First-principles data

RPBE//r2SCAN+rVV10 run on amorphous SiO2 with a free OH density of 1.4 nm⁻², etch step (*O)3Si(OH) + HF(g) + HF(g) → (*O)3SiF + HF(g) + H2O(g) (HF replacing OH, with a second HF as the proton's relay), reacting Si initially has O nearest neighbors at 1.62, 1.64, 1.64 and 1.66 Å and loses its bond to the one at 1.62 Å, 1.45 nm² cell (remark: not checked against measurements; one patch of a glass that a learned potential made; one site of one small amorphous model; other bonds change too; the surface is metastable, as it has a lower form) finished: energy of reaction for infinitely separated reactants and products = -0.45 eV, reaction energy before product desorption (relative to isolated reactants) = -0.55 eV, product desorption energy (total for both gas molecules) = 0.10 eV
r2SCAN run on 4H-SiC, defect pair of O substituting for C and H in an interstitial position, 4H polytype, charge +1, C1 symmetry, atom: the defect's H, with 2 Si as neighbours (remark: the structure may be metastable in r2SCAN) finished: angle between two H–Si bonds at the central hydrogen atom = 174 deg
r2SCAN run on a-InGaO (In:Ga = 1:5), O vacancy (charge +1; the missing O was bonded to 3 Ga; nearest metals Ga at 1.6 Å, Ga at 1.8 Å, Ga at 2.1 Å, Ga at 3.2 Å and Ga at 3.9 Å) (remark: not checked against measurements; a learned potential made the glass; this form is never the stable one in HSE06) finished: rms EPR linewidth ΔB_rms (whole pattern, In, Ga and H hyperfine structure) = 67.5 mT, second-moment width √M2 of the full In, Ga and H ESR hyperfine envelope omitting the nucleus with the largest share of M2 = 26.1 mT, effective fraction of the ~180-atom cell over which the spin is delocalised (participation ratio) = 0.041
r2SCAN run on amorphous form of InGaZnO4, O atom (bonded to 1 In and 2 Ga; 3.41 Å from the defect) at an O vacancy (charge +2; the missing O was bonded to 2 Ga and 1 Zn; nearest metals Ga at 2.3 Å, Zn at 2.6 Å, Ga at 3.0 Å, Ga at 3.4 Å and Zn at 3.4 Å) (remark: such values missed their lab check; a learned potential made the glass) finished: ¹⁷O quadrupole coupling constant (C_Q) = 3.83 MHz, EFG asymmetry parameter η = 0.84
PBE0-D3(BJ) on r2SCAN+rVV10 geometries run on methyl-terminated OSG (SiCOH) with Me/Si ≈ 0.67 (Si27C18O45H54 cell), reaction Si-O + HBr → Si-Br + H-O of one molecule with one Si-O bond, a single 1.63 Å bond, picked for its low TS energy, between the attacked Si (bound to 3 O, 1 C) and the leaving O (bound to 2 Si, bond angle 140°) (remark: barely checked against measurements; the glass is a bond-switching model; probably about 0.2 eV too low, to judge by coupled cluster on molecules) finished: reaction barrier measured from the free molecule and the empty glass = 0.79 eV, barrier height from the molecule's lowest-energy configuration adjacent to the bond = 1.17 eV
transition-state theory on optB88-vdW//r2SCAN+rVV10 run on clean Ru(0001), reaction [C2H3N3]* + Ru(tmm)(CO)3 → [C2H3N3]Ru(tmm)(CO)2* + CO (Ru(tmm)(CO)3 = tricarbonyl(trimethylenemethane)ruthenium) at a full inhibitor layer of 1,2,4-triazole (bound by triazole → C2H3N3*; 3.8 per nm²), less one molecule per cell,, cell footprint 1.57 nm², gas pressure set to 10 Pa (remark: not checked against measurements; from a constrained structure, not a true saddle; other bonds change too; the rate leaves out the wait in a deeper state, so may be far too fast; the top may be a constrained point on the way into the layer; with estimated vibrations) finished: log10 of the net turnover frequency in s⁻¹ at 150 °C, neglecting competing reactions = 3.8, log10 of the net turnover frequency in s⁻¹ at 250 °C, neglecting competing reactions = 3.1, log10 of the net turnover frequency in s⁻¹ at 350 °C, neglecting competing reactions = 2.5
r2SCAN+rVV10//rev-vdW-DF2 run on TiF4 adsorbed on Si/Ti-terminated C54-TiSi2(131) (axes a < b < c) (remark: the same calculation in rev-vdW-DF2 missed its lab check; some starts fell apart, so it may be short-lived) finished: Ead (negative = bound) = -2.91 eV, formation energy referenced to solid Ti and gas-phase HF and H2 = -8.85 eV
r2SCAN ΔSCF on r2SCAN+rVV10 geometries run on OH/H-terminated Si(100)-(2×1) (one of each per dimer, all OH on the same side of the dimer row), C atom (in CO; bonded to O, and to 2 Si of the surface) of reacted CO (inserted into a surface Si-Si bond), surface coverage 0.85 nm⁻² (remark: not checked against measurements; other products may be lower) finished: C 1s binding-energy shift excluding final-state relaxation, relative to C bound to O in gaseous CO = -0.85 eV
PBE0-D3(BJ) run on gas-phase reaction Fe(C6H6)(cod) → Fe(C6H6) + cod, cod: 1,5-cyclooctadiene (remark: not checked against measurements; the functionals disagree widely) finished: bond dissociation enthalpy, ΔH_298 = 200.2 kJ/mol, entropy of reaction at 298 K and 1 bar = 214 J/(mol K)
r2SCAN run on a-In–Ga–Zn–O with cation ratio In:Ga:Zn = 2:1:2, O atom (bonded to 1 In, 1 Ga and 2 Zn; 3.64 Å from the defect) at interstitial H (charge -1; as H on metal; nearest metals Ga at 1.7 Å, Ga at 1.8 Å, In at 2.7 Å, Zn at 3.0 Å and Ga at 3.3 Å) (remark: such values missed their lab check; a learned potential made the glass; usually not the lowest form at this charge) finished: ¹⁷O quadrupole coupling constant (C_Q) = 2.42 MHz, EFG asymmetry parameter η = 0.82
r2SCAN+rVV10 run on amorphous HfO2 with 6.7 OH groups/nm², F atom (bonded to Si, and to Hf of the surface) of intact adsorbed SiF4, surface coverage 0.84 nm⁻² (remark: one small patch, and a learned potential made the glass) finished: F-Si bond distance = 1.80 Å, bond length between adsorbate F and surface Hf = 2.17 Å, vertical offset Δz from the highest non-H atom of the pre-adsorption surface = -0.9 Å
PBEsol run on lone Ru adatom on the Ag-alloyed Cu(100) surface, with Ag in 25% of top-layer sites (remark: not checked against measurements; the adatom is metastable, as it's lower once it enters or rearranges the surface; the added element's arrangement is assumed) finished: adatom migration barrier for hopping in the most favourable direction = 0.794 eV, exchange diffusion barrier with a surface atom = 0.318 eV
PBEsol run on Σ5 (310)[001] symmetric tilt grain boundary in bcc Mo, pulled perpendicular to the grain boundary at fixed cross-section and 0 K, 26-site bicrystal cell, 3.2 Å across at minimum, grains 13 Å thick, energy cutoff of 450 eV (remark: not checked against measurements; usually a few % past an instability) finished: theoretical strength σth (maximum normal stress in tension) = 35.2 GPa
PBE0-D3(BJ)//ωB97X-D3(BJ) run on ion-pair production in the gas phase (e + Si(SiH3)F3 → SiH3⁺ + SiF3⁻ + e) (remark: not checked against measurements) finished: thermodynamic energy threshold E_thr at 0 K = 9.36 eV
RPBE + transition-state theory with a kT/h prefactor run on a Si dangling bond (backed by two O and one Ge) near the interface of SiO2 on Ge(001), 1.1 Å into the amorphous SiO2 from interface 2, total charge 0, reaction: Si• + H2O → Si-OH + H (remark: one path at one site in one model; the released atom ends up bonded, not free; more than one step, with one saddle converged; not checked against measurements) finished: log10(k_reverse [s⁻¹]) at 125 °C, incl. ZPE = 4.0, log10(k_reverse [s⁻¹]) at 400 °C, incl. ZPE = 7.9
HSE06-D3//r2SCAN+rVV10 run on HfI4 adsorbed on amorphous Si3N4 with 4.3 NH2 and 4.3 NH per nm², coverage 0.86 per nm², reacted: split into HfI3 (on N) and I (on Si), 1 Hf-I bond opened (remark: not checked against measurements; one small patch, and a learned potential made the glass; the surface is metastable, as it has a lower form; other products may be lower) finished: energy of reactive adsorption from the gas phase, negative for exothermic adsorption = -2.78 eV
r2SCAN-D4//ωB97X-D3(BJ) run on product complex of the gas-phase reaction Al(CH3CH(CH3)O)(CH3)2 + SiH3OH → Al(OSiH3)(CH3)2 + CH3CH(CH3)OH, singlet; second reactant: a molecular model of a lone silanol, in its smallest model; surface modeled: silica (remark: not checked against measurements) finished: enthalpy relative to the separated reactants at 298 K = -121.3 kJ/mol
r2SCAN run on a-In–Ga–Zn–O with cation ratio In:Ga:Zn = 2:1:1, O atom (bonded to 1 In, 1 Ga and 1 Zn at 1.81 to 2.05 Å), defect-free quenched configuration #1 (remark: such values missed their lab check; a learned potential made the glass) finished: ¹⁷O quadrupole coupling constant (C_Q) = 5.44 MHz, EFG asymmetry parameter η = 0.49
LC-ωPBE-D3(BJ)/SMD//B3LYP-D4 run on HF2⁻-mediated Si–N bond breaking in the Si(OH)3-N(SiH3)2 cluster model of silicon nitride in water, with 3 extra explicit water molecules and 1 M etchant, via an associative route (remark: this method missed its lab check; the change with temperature is unreliable; ωB97M-V's Si-N barriers are far below those from measured etch rates) finished: log10 k (Eyring, per bond, k in s⁻¹, 80 °C, 1 M etchant) = 0.6
HSE06 on r2SCAN geometries run on amorphous form of Ga2O3, O atom (bonded to 3 Ga; 1.85 Å from the defect) at interstitial H (charge -1; as a hydroxyl; nearest metals Ga at 2.4 Å, Ga at 2.5 Å, Ga at 2.5 Å, Ga at 2.6 Å and Ga at 2.9 Å) (remark: such values missed their lab check; a learned potential made the glass; metals trap two of the electrons, and in HSE06 such forms are almost never as stable as charge +1) finished: ¹⁷O quadrupole coupling constant (C_Q) = 4.35 MHz
r2SCAN run on CdTe (space group F-43m), Hg on Cd's site at the coherent twin boundary on (111), a rotation twin, charge 0 (remark: not checked against measurements) finished: E_seg at the site nearest the fault plane, negative for binding = 0.002 eV, minimum segregation energy among sites near the fault, negative if attractive = 0.001 eV, Δγ per 1% of sites (dilute random solution estimate) = 0.1 mJ/m²
HSE06 on r2SCAN geometries run on a-InGaO (In:Ga = 1:1), O atom (bonded to 3 Ga at 1.82 to 2.05 Å), defect-free quenched configuration #3 (remark: such values missed their lab check; a learned potential made the glass) finished: ¹⁷O quadrupole coupling constant (C_Q) = 4.76 MHz
HSE06-D3(BJ)//r2SCAN+rVV10 run on Ge(110)-H surface, reaction BCl3(g) + H* → BCl2* + HCl(g) (exchange with a surface group; the two bonds swap partners) at a surface Ge atom, A = 1.36 nm² per surface cell (remark: not checked against measurements) finished: surface reaction barrier from the adsorbed reactant, E_act = 1.70 eV, saddle-point energy relative to the separated reactants = 1.33 eV, energy barrier of the reverse surface reaction, from adsorbed products = 0.91 eV, overall activation energy, largest rise from any state to a later one, with desorption included = 1.70 eV
rev-vdW-DF2 run on adlayer of SiH on the Si termination of TaSi2(10-12), in-plane cell area 1.53 nm² (remark: not checked against measurements; the surface itself rearranges) finished: adsorbate formation energy averaged over the layer, 7.9 nm⁻², with chemical potentials set by SiH4(g) and H2(g) = -0.53 eV, adsorbate formation energy averaged over the layer, 11.8 nm⁻², with chemical potentials set by SiH4(g) and H2(g) = -0.31 eV
scalar-relativistic ωB97M-V run on an isolated pair of neutral O and Xe atoms, lowest electronic state found, relative to the separate atoms (remark: not checked against measurements) finished: interaction potential at an internuclear distance of 1.1 Å = 43.57 eV, interaction potential at an internuclear distance of 1.2 Å = 25.41 eV, interaction potential at an internuclear distance of 1.3 Å = 14.45 eV, interaction potential at an internuclear distance of 1.4 Å = 7.962 eV, interaction potential at an internuclear distance of 1.5 Å = 4.215 eV, interaction potential at an internuclear distance of 1.6 Å = 2.134 eV
PBE0-D3(BJ)//ωB97X-D3(BJ) (ωB97X-V for some structures) run on gas-phase oxygen atom transfer (OAT) reaction of Ni(PF3)3 with N2O forming NiO(PF3)3 and N2 (remark: the same calculation in ωB97M-V missed its lab check on transition metals' reaction enthalpies; a species has a lower, rearranged form; a species is a high-lying triplet, not what would really form) finished: 298 K reaction enthalpy = -14.6 kJ/mol
r2SCAN+rVV10 with HSE06 band edges + a hydrogenic model with r2SCAN's band mass run on rhombohedral Sb2Te3, As in an interstitial position (remark: an unsure finite-size correction; a lower state may be missing; spin-orbit coupling matters here, and is left out; this method missed its lab check) finished: charge-state transition level (0/1-) referenced to the VBM = 0.00 eV, charge-state transition level (0/1-) under the CBM = 0.43 eV
RPBE//rev-vdW-DF2 run on Ti(NH3)F* → Ti(NH2)F* + H* on N/Ti-terminated TiN(100) finished: forward activation barrier from the adsorbed reactant = 0.58 eV
HSE06 (relaxed in HSE06) run on nitrogen incorporated in place of oxygen in an amorphous oxide of In, Ga and Zn in the atomic ratio 1:1:4, site: O, original bonds: O–Ga 1.85 Å, O–Ga 1.85 Å, O–Zn 1.92 Å (remark: a learned potential made the glass; not checked against measurements, and a related check on crystals missed; one site in one model) finished: correlation energy U including structural relaxation = 0.17 eV
r2SCAN+rVV10 run on single Cu atom adsorbed at a close-packed step of Al(100) finished: total-energy difference, adatom at the base of the step minus adatom on the terrace = -0.189 eV
PBEsol run on Ba1 In9 Ir2 (space group #191), r2SCAN-relaxed structure finished: ρλ along the a axis at constant λ = 50.7 ×10⁻¹⁶ Ω m², ρλ along the c axis at constant λ = 33.5 ×10⁻¹⁶ Ω m², resistivity times electron mean free path (same λ for all states, from the directional mean of the conductivity) = 43.3 ×10⁻¹⁶ Ω m²
ωB97M-V//r2SCAN+rVV10 run on hydroxylated m-ZrO2(-111), bridging OH coverage 4.5 nm⁻², full inhibitor layer of aniline (bound by aniline + OH* → C6H6N* + H2O), grafting density 2.3 molecules/nm², 1.33 nm² simulation cell (remark: r2SCAN+rVV10 missed its lab check on layers' densities and losses) finished: total reaction energy of the layer divided by its number of molecules = -0.07 eV, reaction energy of putting back the most weakly held molecule = -0.13 eV